First-principles data

DFT-PBE predicts that GaAl₂Sb₃ in P3m1, #156 has a formation energy of -0.16 eV per atom.

DFT-PBE gives LiAgH3 in R3c a formation energy of 0.07 eV per atom.

DFT-PBEsol predicts that ordered CsBr₀.₅I₀.₅ in P4/mmm, #123 has a formation energy of -1.81 eV per atom.

DFT-PBE gives Y₂TeO₆ in R3̄, #148 (remark: doubtful: it includes the strain energy of another functional's geometry) a formation energy of -2.27 eV per atom.

PET-OMat-S (machine-learned potential) predicts that NiAs-type NiSe has a formation energy of -0.23 eV per atom. Experiment gives NiSe (phase not stated) a formation enthalpy of -14.7 kcal/mol (precipitated).

DFT-PBEsol predicts that FeB-type ZrSi has a formation energy of -1.03 eV per atom. As measured, it has a formation enthalpy of -37 kcal/mol (FeB type, 298 K).

DFT-PBE predicts that Ta₅NbHgSn in Pmm2, #25 has a formation energy of 0.11 eV per atom.

DFT (LDA) gives 3R-TaS2 in R3m (remark: doubtful: it includes the strain energy of another functional's geometry) a formation energy of -1.23 eV per atom. In experiments on TaS2 (phase not stated), the formation enthalpy is -354 kJ/mol (298.15 K).

SevenNet-0 (machine-learned potential) predicts that perovskite BaZrS₃ in Pnma, #62 has a formation energy of -1.82 eV per atom.

DFT (LDA) gives CdSiO₃ in C2/m, #12 (remark: doubtful: it includes the strain energy of another functional's geometry) a formation energy of -2.29 eV per atom. When CdSiO3 (monoclinic, P21/c) is measured, the formation enthalpy is -2.465 eV/atom (298 K).

DFT (LDA) gives CdMgSTe in P3m1 (remark: doubtful: it includes the strain energy of another functional's geometry) a formation energy of -0.76 eV per atom.

DFT-PBE predicts that epsilon-TaN in P6̄2m, #189 (remark: doubtful: it includes the strain energy of another functional's geometry) has a formation energy of -1.36 eV per atom. Measurements on TaN (phase not stated) find a formation enthalpy of -58.2 kcal/mol (298 K).

r2SCAN+D3(BJ) predicts that an ultrathin sheet of Sb₂SSeTe in R3m, #160 (thickness 1 layer) has a formation energy of -0.17 eV per atom.

PBE+D3(BJ) predicts that ordered InSe₀.₇₅S₀.₂₅ in Pmn2₁, #31 has a formation energy of -0.50 eV per atom.

TPSS predicts that SnPbSi₄Ge₆ in Cm, #8 (remark: doubtful: it includes the strain energy of another functional's geometry) has a formation energy of 0.12 eV per atom.

DFT-PBE predicts that GeSi₂N₄ in P2₁/m, #11 (remark: doubtful: it includes the strain energy of another functional's geometry) has a formation energy of -0.74 eV per atom.